Q: What does HSE06 give for YGe3 (space group #63) (uniaxial strain ε = -2% along [010])?
A: The density of states within about 0.2 eV of the Fermi level is 0.268 states/eV per atom, the energy relative to the unstrained cell is 3.374 meV/atom and the uniaxial stress, positive in tension is -2.591 GPa.

Q: What does r2SCAN+rVV10 give for MgZnSi2P4 (space group #8)?
A: The volume is 20 Å³ per atom.

Task: estimate the r²SCAN result for InGaNAs (space group #6).
Answer: lowest optical phonon at the zone centre (negative if imaginary) 45.45 cm⁻¹

Q: What does HISS give for ordered In0.25Al0.75As (space group #25) (at the lattice parameters of InAl3P4)?
A: The calculated smallest direct gap is 2.109 eV.

Q: What does HSE06 give for ScPtGa (space group P-6m2)?
A: The bulk modulus is 117 GPa.

Task: estimate the r2SCANh result for LaCuS2 (space group #156) (3 GPa).
Answer: calculated band gap 2.4 eV

Task: estimate the PBEsol result for In5BAs2Sb4 (space group #156).
Answer: volume 30 Å³ per atom

Task: estimate the PBEsol result for MgCd3S3Te (space group #31).
Answer: electron effective mass 0.14 electron masses

Q: What does LDA give for TiZnBi (space group I4/mmm) (+1.8% shear strain between [110] and [001])?
A: The density of states within about 0.2 eV of the Fermi level is 0.688 states/eV per atom.

Task: estimate the PBEsol result for ordered ZnSe0.5S0.5 (space group #115) (3/3 superlattice).
Answer: volume 21 Å³ per atom

Task: estimate the HISS result for YAg2Si2 (space group I4/mmm).
Answer: bulk modulus 105 GPa

Task: estimate the PET-MAD-S 1.6 (machine-learned potential) result for BaMgPd2Zn (space group I-4m2).
Answer: elastic constant C44 24.49 GPa, Poisson's ratio (Hill average) 0.347, longitudinal speed of sound in a polycrystal 3.594 km/s, transverse speed of sound in a polycrystal 1.740 km/s and elastic Debye temperature 208.0 K

Task: estimate the HSE06 result for HfNiCuSi2 (space group #119).
Answer: bulk modulus 172 GPa

Q: What does PBEsol give for Ag4Au2TaNbS8 (space group #115)?
A: The lowest optical phonon at the zone centre (negative if imaginary) is 23.02 cm⁻¹.

Q: What does PET-OMat-S (machine-learned potential) give for NiTa7 (space group P4/mmm)?
A: The bulk modulus is 192 GPa.

Task: estimate the PBEsol result for Mg3HgIr2Cu6 (space group #160).
Answer: volume 14 Å³ per atom

Q: What does MS1 give for CaCuPtSi2 (space group I-4m2)?
A: The volume is 17 Å³ per atom.

Task: estimate the r²SCAN result for InSeO3F (space group #11).
Answer: formation energy -1.6 eV per atom

Q: What does r2SCAN+D3(BJ) give for ordered PtS0.75Se1.25 (space group #156)?
A: The lattice constant a is 3.661 Å, the lattice constant c is 20.72 Å, the density is 8.780 g/cm³, the mean distance to the nearest neighbour is 2.459 Å, the shortest distance from S to its first shell of neighbours is 2.425 Å and the longest distance from S to its first shell of neighbours is 2.425 Å.

Task: estimate the r²SCAN result for 2H-YCuO2 (space group #194) (biaxial ε∥ = +0.8%, (10-10) plane).
Answer: calculated band gap 2.9 eV
In experiments on unstrained YCuO2 (phase not stated), the optical gap is 3.5 eV.

Task: estimate the rVV10 result for CuAuS4Cl2 (space group #5).
Answer: formation energy -0.3 eV per atom

Task: estimate the HSE06 result for Ag2ZnGeS4 (space group Pc).
Answer: density 4.574 g/cm³, mean distance to the nearest neighbour 2.322 Å, lattice constant a 6.498 Å, lattice constant b 6.697 Å, lattice constant c 10.32 Å and β of the conventional cell 128.8 °
In the lab, Ag2ZnGeS4 (tetragonal) shows a density of 4.6799 g/cm³ (calculated from X-ray cell).

Task: estimate the r²SCAN result for Cd2Mg3ZnS6 (space group P1).
Answer: hole mass (harmonic mean over directions) 0.559 m_e, highest zone-centre vibration of the computed cell 359.4 cm⁻¹ and energy of mixing from CdZn2S3 and CdMg2S3 in the Cc structure 3.648 meV/atom

Q: What does PBEsol give for RbAg3Te2 (space group #164)?
A: The electron effective mass is 0.59 electron masses.